crystal	space group	case	functional	remark	net magnetic moment μ [μB per atom]
iridium indium bismuth oxide (IrIn<sub>2</sub>BiO<sub>8</sub>)	Cmmm	(0 1 0) slab, 3.5 Å thick film	optB88-vdW	not the ground state	0.16
nickel zinc oxide (Ni<sub>4</sub>ZnO<sub>5</sub>)	-	(001)-cut slab, t<sub>film</sub> ≈ 7 Å, surface ∥ parent {110}_cubic, outermost Ni → Mn	GGA-PBEsol	-	1.36
potassium sodium chromium oxide (KNa<sub>2</sub>CrO<sub>4</sub>)	I-42m	(1 0 0) slab, 14.4 Å thick film	EV93	-	0.12
(3 1 1) L12 Ni<sub>3</sub>Fe surface	Pm-3m	6.3 Å thick film	DFT-LDA	-	1.21
Ti6CoCu5	C2/m	-	r²SCAN	-	0.52
(1 0 0) intermetallic V<sub>2</sub>Ni<sub>3</sub> surface	Cmcm	19.0 Å thick film	GGA-PBEsol	-	0.37
chromium bromide (CrBr<sub>2</sub>)	P4<sub>2</sub>/mnm	(0 0 1) slab, 3.7 Å thick film	PBEsol+U	-	1.33
titanium vanadium oxide (TiVO<sub>4</sub>)	P2<sub>1</sub>/m	(0 0 1) slab, 17.9 Å thick film	HISS	-	0.17
Fe2Ir	Cmcm	(001) surface, 8.0 Å film	HSE	not the ground state	2.34
VSiO<sub>3</sub>	C2/c	-	r2SCAN+D3(BJ)-ATM	not the ground state	0.60
Cs2IrCl4IBr	I4mm	-	DFT-LDA	-	0.10
(1 0 1) intermetallic V<sub>3</sub>Fe<sub>2</sub> surface	P4/mmm	11.2 Å thick film	r2SCAN+rVV10	doubtful	0.50